Calculated properties

| formula | symmetry | theory | n⊥c (λ = 589 nm) | refractive index along the c axis at 589 nm |
|---|---|---|---|---|
| tetragonal RbEuBi | P4/nmm | r2SCAN+rVV10 shifted to the HSE06 gap | 2.65 | 2.68 |